Compound	Space group	System	Method	Remark	Result
PtSn<sub>2</sub>S<sub>2</sub>Se<sub>4</sub>	#8	two-dimensional crystal, thickness 1 layer	rev-vdW-DF2	doubtful: it includes the strain energy of another functional's geometry	formation energy per atom -0.29 eV per atom
Cd2SeS	Pmn21	-	HSE06@PBE	-	theoretical energy gap 1.63 eV
Ge<sub>2</sub>SiN<sub>4</sub>	#9	neutral N vacancy defect (VN) (site 2 of 4), 28-atom cell, chemical potentials of the pure elements	PBEsol	-	energy of formation 3.26 eV
Fe<sub>6</sub>RuOsC<sub>8</sub>	#146	-	LDA	-	atomic volume 8.6 A^3/atom